DFT results

compound, system, method, remark, isotropic component of the ¹⁷O hyperfine tensor [MHz], smallest-magnitude principal value of the ¹⁷O hyperfine tensor [MHz], ¹⁷O hyperfine principal value (intermediate in magnitude) [MHz], largest-magnitude principal component of the oxygen-17 hyperfine interaction [MHz]
amorphous In-Ga-Zn oxide (In:Ga:Zn = 2:1:2), "O atom (neighbours In at 2.08 Å (which has 4 O), Ga at 2.10 Å (4 O), Ga at 2.15 Å (5 O), In at 2.24 Å (6 O); 2.33 Å from the defect) at an O vacancy with one H 3.6 Å away (charge 0; as H on metal; the missing O was bonded to 1 In, 1 Ga and 1 Zn; the metals nearest to the vacant site are In at 1.9 Å, In at 2.0 Å, In at 2.1 Å, In at 3.3 Å and In at 3.8 Å)", DFT (r2SCAN), not checked against measurements; a learned potential made the glass; this form is never the stable one in HSE06, -29.2, -16.8, -16.9, -53.8
non-crystalline Ga-Zn oxide of metal composition Ga:Zn = 1:2, "O atom (neighbours Ga at 1.82 Å (which has 3 O), Zn at 1.97 Å (5 O), Zn at 2.04 Å (4 O); 2.98 Å from the defect) at an O vacancy holding one H (charge 0; as H on metal; the missing O was bonded to 1 Ga and 2 Zn; nearest metals Zn at 1.2 Å, Ga at 1.7 Å, Zn at 2.5 Å, Zn at 3.3 Å and Ga at 3.4 Å)", HSE06 on r²SCAN geometries, not checked against measurements; a learned potential made the glass; it may ionize in a larger cell; this form is never the stable one in HSE06, -54.1, -42.0, -42.3, -77.9
amorphous Ga2O3, "O atom (neighbours Ga at 1.89 Å (which has 3 O), Ga at 1.89 Å (4 O), Ga at 1.97 Å (5 O); 2.98 Å from the defect) at an O vacancy holding one H (charge 0; as H on metal; the missing O was bonded to 3 Ga; nearest metals Ga at 1.8 Å, Ga at 2.3 Å, Ga at 2.8 Å, Ga at 3.1 Å and Ga at 3.6 Å)", HSE06 on r²SCAN geometries, not checked against measurements; a learned potential made the glass; this form is never the stable one in HSE06, -73.0, -58.0, -58.0, -102
non-crystalline In-Ga oxide of metal composition In:Ga = 1:1, "O atom (neighbours Ga at 1.85 Å (which has 4 O), Ga at 1.89 Å (4 O), In at 2.15 Å (3 O); 3.87 Å from the defect) at an O vacancy holding one H (charge 0; as H on metal; the missing O was bonded to 3 In and 1 Ga; nearest metals Ga at 2.1 Å, In at 2.5 Å, In at 2.7 Å, In at 3.2 Å and In at 3.2 Å)", HSE06 on r²SCAN geometries, not checked against measurements; a learned potential made the glass; this form is never the stable one in HSE06, -51.9, -41.7, -42.2, -71.8
amorphous In-Zn oxide (In:Zn = 1:2), "O atom (neighbours Zn at 1.96 Å (which has 4 O), Zn at 1.98 Å (4 O), Zn at 2.01 Å (5 O), In at 2.12 Å (4 O); 3.17 Å from the defect) at an O vacancy with one H 2.0 Å away (charge 0; as H on metal; the missing O was bonded to 2 In and 2 Zn; the metals nearest to the vacant site are Zn at 1.9 Å, In at 2.0 Å, In at 2.2 Å, Zn at 3.0 Å and Zn at 3.3 Å)", LAK on r²SCAN geometries, not checked against measurements; a learned potential made the glass; it may ionize in a larger cell; this form is never the stable one in HSE06, -43.6, -34.3, -34.5, -62.0
amorphous Ga-Zn oxide (Ga:Zn = 2:1), "O atom (neighbours Ga at 1.89 Å (which has 4 O), Ga at 1.95 Å (5 O), Ga at 1.98 Å (5 O); 3.2 Å from the defect) at an O vacancy holding one H (charge 0; as H on metal; the missing O was bonded to 2 Ga and 1 Zn; nearest metals Zn at 1.7 Å, Ga at 1.8 Å, Ga at 2.2 Å, Zn at 3.8 Å and Zn at 3.8 Å)", HSE06 on r²SCAN geometries, not checked against measurements; a learned potential made the glass; the structure isn't a minimum in HSE06; it may ionize in a larger cell; this form is never the stable one in HSE06, -75.8, -64.5, -64.9, -98.0
amorphous In-Ga-Zn oxide (In:Ga:Zn = 1:2:1), "O atom (neighbours Ga at 1.85 Å (which has 4 O), Ga at 2.03 Å (5 O), In at 2.21 Å (4 O); 3.55 Å from the defect) at an O vacancy with one H 3.4 Å away (charge 0; as H on metal; the missing O was bonded to 1 In, 2 Ga and 1 Zn; the metals nearest to the vacant site are In at 1.8 Å, Zn at 2.0 Å, Ga at 2.5 Å, Ga at 3.2 Å and Ga at 3.3 Å)", LAK on r²SCAN geometries, not checked against measurements; a learned potential made the glass; this form is never the stable one in HSE06, -33.2, -22.6, -22.7, -54.1
a-InGaZnO (In:Ga:Zn = 2:3:1), "O atom (neighbours Zn at 1.85 Å (which has 3 O), In at 2.06 Å (4 O), In at 2.10 Å (6 O); 3.24 Å from the defect) at an O vacancy with one H 6.0 Å away (charge 0; as H on metal; the missing O was bonded to 1 In and 2 Ga; the metals nearest to the vacant site are In at 2.0 Å, Zn at 2.2 Å, Ga at 2.5 Å, Ga at 3.0 Å and In at 3.1 Å)", DFT (r2SCAN), not checked against measurements; a learned potential made the glass; this form is never the stable one in HSE06, -64.2, -54.1, -54.4, -84.1
amorphous In-Ga-Zn oxide (In:Ga:Zn = 2:1:1), "O atom (neighbours Ga at 1.98 Å (which has 3 O), In at 2.17 Å (5 O), Zn at 2.17 Å (3 O), In at 2.21 Å (6 O); 2.8 Å from the defect) at an O vacancy with one H 3.4 Å away (charge 0; as H on metal; the missing O was bonded to 3 In and 1 Zn; the metals nearest to the vacant site are Ga at 1.7 Å, In at 1.8 Å, In at 2.3 Å, Zn at 2.9 Å and In at 3.6 Å)", HSE06 on r²SCAN geometries, not checked against measurements; a learned potential made the glass; this form is never the stable one in HSE06, -80.0, -68.0, -68.0, -103
amorphous In-Ga-Zn oxide (In:Ga:Zn = 4:2:3), "O atom (neighbours Zn at 2.05 Å (which has 4 O), Zn at 2.10 Å (4 O), In at 2.13 Å (3 O), In at 2.16 Å (5 O); 3.5 Å from the defect) at an O vacancy holding one H (charge 0; as H on metal; the missing O was bonded to 3 In and 1 Zn; nearest metals In at 1.9 Å, In at 2.4 Å, Zn at 2.5 Å, In at 2.6 Å and Zn at 3.6 Å)", HSE06 on r²SCAN geometries, not checked against measurements; a learned potential made the glass; it may ionize in a larger cell; this form is never the stable one in HSE06, -60.0, -48.5, -49.1, -82.3
non-crystalline Ga-Zn oxide of metal composition Ga:Zn = 5:1, "O atom (neighbours Ga at 1.81 Å (which has 3 O), Ga at 1.88 Å (4 O), Ga at 1.97 Å (5 O); 1.96 Å from the defect) at an O vacancy with one H 2.3 Å away (charge 0; as H on metal; the missing O was bonded to 3 Ga; the metals nearest to the vacant site are Ga at 1.6 Å, Ga at 1.7 Å, Ga at 1.9 Å, Zn at 3.2 Å and Ga at 3.3 Å)", DFT (r2SCAN), not checked against measurements; a learned potential made the glass; this form is never the stable one in HSE06, -40.8, -24.2, -24.5, -73.7
non-crystalline In-Ga oxide of metal composition In:Ga = 1:2, "O atom (neighbours Ga at 1.88 Å (which has 4 O), Ga at 1.99 Å (4 O), In at 2.21 Å (4 O); 5.85 Å from the defect) at an O vacancy holding one H (charge 0; as H on metal; the missing O was bonded to 4 In; nearest metals In at 2.0 Å, In at 2.3 Å, In at 2.4 Å, Ga at 3.4 Å and Ga at 3.6 Å)", LAK on r²SCAN geometries, not checked against measurements; a learned potential made the glass; it may ionize in a larger cell; this form is never the stable one in HSE06, -100, -96.0, -96.0, -108
a-InGaZnO (In:Ga:Zn = 3:1:1), "O atom (neighbours In at 2.15 Å (which has 6 O), In at 2.15 Å (5 O), In at 2.21 Å (6 O), In at 2.38 Å (4 O); 3.65 Å from the defect) at an O vacancy holding one H (charge 0; as H on metal; the missing O was bonded to 2 In and 2 Zn; nearest metals Zn at 1.9 Å, In at 2.3 Å, In at 2.3 Å, Zn at 2.5 Å and Zn at 3.1 Å)", DFT (r2SCAN), not checked against measurements; a learned potential made the glass; it may ionize in a larger cell; this form is never the stable one in HSE06, -48.6, -43.8, -43.8, -58.3
amorphous In-Ga-Zn oxide (In:Ga:Zn = 3:2:1), "O atom (neighbours Ga at 1.85 Å (which has 3 O), Ga at 1.92 Å (4 O), Zn at 2.48 Å (5 O), In at 2.49 Å (6 O); 2.53 Å from the defect) at an O vacancy with one H 3.4 Å away (charge 0; as H on metal; the missing O was bonded to 2 In and 2 Ga; the metals nearest to the vacant site are Ga at 1.9 Å, In at 2.0 Å, Zn at 2.2 Å, Ga at 2.9 Å and Zn at 3.7 Å)", DFT (r2SCAN), not checked against measurements; a learned potential made the glass; this form is never the stable one in HSE06, -48.1, -36.4, -36.7, -71.3